Computed values

With GGA-PBE, we obtain for BaSrZr2O6 (space group Cmcm) ((001)-plane biaxial strain: +1.6%) a strain energy per atom of 6.618 meV/atom and a mean in-plane stress σ∥ (positive = tensile) of 4.568 GPa.
Calculations on Fe2PtPd (space group Cmmm) (at 8 GPa) with GGA-PBEsol yield a longest Fe bond length in the first coordination shell of 2.649 Å and a relative volume change of -3.416 %.
With GGA-PBE, we obtain for NdLa (space group R-3m) ((0001)-plane biaxial strain: -1.5%) a calculated band-gap energy of 0.00 eV.
Calculations on Hg2SeS (space group P-4m2) ((100)-plane biaxial strain: -1.2%) with GGA-PBE (remark: without LO-TO splitting) yield an ω_max(Γ) of 214 cm-1.